Simulation summary

Tricarbonyl(trimethylenemethane)ruthenium adsorbed on a full inhibitor layer of acetic acid (bound by AcOH + OH* → C2H3O2* + H2O; 4.5 per nm²), less one molecule per cell, on hydroxylated monoclinic ZrO<sub>2</sub>(-111) facet bearing 4.5 bridging OH groups per square nanometer (1.33 nm² supercell) was studied in optB88-vdW//r²SCAN+rVV10 (remark: not checked against measurements), where its molecular adsorption energy, E(surface + molecule) − E(surface) − E(molecule) equals -1.04 eV. Sulfur on the copper site (S<sub>Cu</sub>) in copper dialuminide in I4/mcm, #140 was studied in r2SCAN meta-GGA (remark: not checked against measurements), where its formation energy above that of the most favorable S site, at the Cu-rich extreme where the formation energy of a native defect falls to zero equals 1.67 eV, its formation energy above that of the most favorable S site, at the Al-rich extreme where the formation energy of a native defect falls to zero equals 0.51 eV and its ΔE<sub>f</sub> relative to the most stable S site (midpoint chemical potentials) equals 1.00 eV. Within scalar-relativistic r²SCAN, the Mn–Sn pair (neutral atoms, isolated) (minimum-energy electronic state among those found) is found to have an energy of the highest occupied orbital at an internuclear distance of 0.3 Å of -6.21 eV, an energy of the highest occupied orbital at an internuclear distance of 0.35 Å of -3.65 eV, an energy of the highest occupied orbital at an internuclear distance of 0.4 Å of -3.93 eV, an energy of the highest occupied orbital at an internuclear distance of 0.45 Å of -5.76 eV, an energy of the highest occupied orbital at an internuclear distance of 0.5 Å of -5.51 eV and an energy of the highest occupied orbital at an internuclear distance of 0.6 Å of -4.73 eV. Within HSE06 on r²SCAN geometries, an H atom (neighbours Ga at 1.84 Å (which has 4 O), In at 2.03 Å (4 O); nearest O at 2.48 and 2.62 Å) at an O vacancy holding one H (charge 0; as H on metal; the missing O was bonded to 1 In and 2 Ga; nearest metals In at 1.8 Å, Ga at 1.9 Å, Ga at 2.4 Å, Zn at 2.8 Å and In at 3.0 Å) in amorphous In-Ga-Zn oxide (In:Ga:Zn = 2:3:1) (remark: a learned potential made the glass; this form is never the stable one in HSE06) is found to have a spin-up minus spin-down s-electron count in the atomic PAW sphere of 0.073 electrons.